Simulation summary

Compound, Space group, Case, Functional, Remark, Surface energy σ [J/m2]
CaZn3O4 (010), "Amm2, No. 38", 3.9 Å thick, PBEsol+D3(BJ), doubtful: it includes the strain energy of another functional's geometry, 2.76
ordered TaAs0.5P0.5 (010), "Imm2, No. 44", 5.0 Å thick, PET-OMat-S (machine-learned potential), -, 2.47
rock-salt indium mononitride (001), "Fm-3m, No. 225", 7.1 Å thick, DFT (LDA), doubtful: it includes the strain energy of another functional's geometry, 1.13
ordered Mg0.5Zn0.5O (010), "Cmmm, No. 65", 11.8 Å thick, PBE+D3, -, 3.49
NiSbS (nickel antimonide sulfide), "P2_13, No. 198", "(001) face, 11.7 Å thick", DFT-r2SCAN, -, 0.51
SnO2 (tin(IV) oxide), "P3_121, No. 152", "(0001) face, 8.3 Å thick", DFT-PBEsol, -, 0.52
InAl2P3 (11-20), "P3m1, No. 156", 8.0 Å thick, DFT (LDA), doubtful: it includes the strain energy of another functional's geometry, 0.91
CoNi2Si6 (100), "I4/mmm, No. 139", 5.7 Å thick, DFT-r2SCAN, doubtful: it includes the strain energy of another functional's geometry, 1.74
HfTi2 (110), "C2/m, No. 12", 5.7 Å thick, DFT (LDA), -, 2.12
GeSb2Te4, R-3m, "(10-11) surface, 3.7 Å film", DFT-PBEsol, -, 0.43
ordered In0.5Ga0.5N (11-20), "P3m1, No. 156", 8.4 Å thick, RPBE, doubtful: it includes the strain energy of another functional's geometry, 1.11
Fe3CoB2 (110), "Fmm2, No. 42", 7.0 Å thick, DFT (LDA), -, 3.43
rock-salt magnesium monosulfide (001), "Fm-3m, No. 225", 12.9 Å thick, DFT-PBE, -, 0.40
orthorhombic NiGe, Pnma, "(100) surface, 5.3 Å film", DFT-PBE, doubtful: it includes the strain energy of another functional's geometry, 1.68
orthorhombic MgSiN2, Pna21, "(100) surface, 10.6 Å film", PET-OMAD-S (machine-learned potential), -, 1.97
Hf2Ga, I4/mcm, "(101) surface, 4.2 Å film", DFT-PBEsol, doubtful: it includes the strain energy of another functional's geometry, 1.98